Computed values

clean silicon(001)-2×1 with its top two layers of germanium, neutral Te atom on Si's site, 2.36 nm² supercell by HSE06-D3(BJ)//r2SCAN+rVV10 (remark: r2SCAN+rVV10 missed its lab check; includes a rearrangement of the surface; its electronic state is in doubt; may include the trapping of the dopant's carrier; the dopant has lost some of that site's bonds) => layer-9-to-layer-4 segregation energy, beneath-dimer-row position, negative values favour segregation -1.08 eV